First-principles data

BaCu2SnGe (P4/nmm)
functional: r2SCAN
remark: metallic, and in good metals electrons carry most of the heat
B/G: 1.77
longitudinal wave velocity: 4.10 km s⁻¹
transverse wave speed c_T: 2.32 km s⁻¹
mean sound velocity v_m: 2.58 km s⁻¹
θ_D: 276 K
lower limit of lattice thermal conductivity: 0.63 W/m-K

KHg(HF2)F4 (P-1)
functional: r2SCAN
F 2p orbital occupancy per atom: 5.6
mean energy of the filled fluorine 2p states measured from the valence band edge: -1.88 eV

MgSiAsP (I212121)
functional: GW (G0W0 from r²SCAN)
calculated E_g (direct): 2.24 eV
spectral weight of the quasiparticle peak at the VBM: 0.77
QP renormalization factor Z_CBM: 0.79
calculated E_g (with SOC): 2.22 eV
calculated E_g^dir (with SOC): 2.22 eV

V4Rh2Pt3 (C2/m)
functional: r2SCAN
Fermi-level DOS including spin-orbit effects: 0.77 per eV per atom
cohesive energy including spin-orbit coupling: 5.42 eV per atom